DFT results

formula	symmetry	functional	density of states within about 0.2 eV of the Fermi energy [states/eV per atom]	G_Hill [GPa]	E_VRH [GPa]	isotropic Poisson ratio (VRH)	longitudinal acoustic velocity (polycrystalline average) [km/s]	aggregate shear-wave velocity VS [km/s]
Sr3Cu4Al2	C2/m	PBEsol	0.543	24.84	63.98	0.288	4.176	2.279